DFT results

Q: What does PET-MAD-S 1.6 (machine-learned potential) give for trigonal InSc₃N₂As₂ (P3m1) (remark: without LO-TO splitting)?
A: The top zone-centre optical mode is 595 cm⁻¹.

Q: What does LDA give for tetragonal LiY₂Ag (P4/mmm) (remark: without LO-TO splitting)?
A: The top zone-centre optical mode is 346 cm⁻¹.

Q: What does PET-OMAD-S (machine-learned potential) give for cubic ScZrRhCu (F4̄3m) (+0.75% biaxial strain parallel to (001)) (remark: without LO-TO splitting)?
A: The top zone-centre optical mode is 236 cm⁻¹.

Task: estimate the PET-MAD-S 1.6+D3(BJ) (machine-learned potential) result for cubic SiF₄ (I4̄3m) (remark: without LO-TO splitting).
Answer: top zone-centre optical mode 963 cm⁻¹

Q: What does SevenNet-l3i5 (machine-learned potential) give for cubic SrAu₂ (Fd3̄m) (remark: without LO-TO splitting)?
A: The top zone-centre optical mode is 118 cm⁻¹.

Q: What does PBEsol give for tetragonal CaZn₂GaSi (I4mm) (remark: without LO-TO splitting)?
A: The top zone-centre optical mode is 357 cm⁻¹.

Q: What does MACE-MPA-0 (machine-learned potential) give for Cs2Na2SeIBr (I4mm) (remark: without LO-TO splitting)?
A: The top zone-centre optical mode is 281 cm⁻¹.

Q: What does MACE-MPA-0 (machine-learned potential) give for rhombohedral CdTlAs₃O₆ (R3) (remark: without LO-TO splitting)?
A: The top zone-centre optical mode is 760 cm⁻¹.

Task: estimate the r2SCAN result for cubic LiTaIrAl (F4̄3m) (+3% biaxial strain parallel to (001)) (remark: without LO-TO splitting).
Answer: top zone-centre optical mode 450 cm⁻¹

Task: estimate the HSE06 result for rhombohedral Pb₅S₂Se₂Te (R3m) (+2% uniaxial deformation along [0001]) (remark: without LO-TO splitting).
Answer: top zone-centre optical mode 223 cm⁻¹

Q: What does PET-OMAD-S (machine-learned potential) give for tetragonal Tl₂MgSiS₄ (I4̄2m) (at the lattice parameters of K₂MgSiS₄) (remark: without LO-TO splitting)?
A: The top zone-centre optical mode is 496 cm⁻¹.

Task: estimate the rVV10 result for Hf3S4Te2 (C2/m) (-2% biaxial strain in the (100) plane) (remark: without LO-TO splitting).
Answer: top zone-centre optical mode 319 cm⁻¹

Task: estimate the PET-MAD-S 1.6 (machine-learned potential) result for SrMg2P2O8 (P-3) (remark: without LO-TO splitting).
Answer: top zone-centre optical mode 1171 cm⁻¹

Task: estimate the rVV10 result for triclinic TlTeH (P1̄) (remark: without LO-TO splitting).
Answer: top zone-centre optical mode 4194 cm⁻¹

Task: estimate the PET-OMat-S (machine-learned potential) result for rhombohedral Bi (remark: without LO-TO splitting).
Answer: top zone-centre optical mode 95 cm⁻¹
Experiment gives it a highest zone-centre phonon of 2.9 THz (A7, A1g mode, pump-probe coherent phonon).

Task: estimate the PBEsol result for orthorhombic Co₃In₂Ge (Cmmm) (remark: without LO-TO splitting).
Answer: top zone-centre optical mode 291 cm⁻¹